Computed values

Calculations on the (110) NiPd2 surface (Immm) (10.8 Å film) with SOGGA yield a near-Fermi-level density of states (DOS, window half-width ≈ 0.2 eV) of 1.661 states/eV per atom, a spin polarisation in the vicinity of the Fermi level of -76.83 % and a maximum local spin moment of 0.948 μB.